Calculated properties

PBEsol run on Co₂RhAl₃ (space group Cmmm), on the lattice of Ru2RhAl3 finished: density of states within about 0.2 eV of the Fermi level = 0.537 states/eV per atom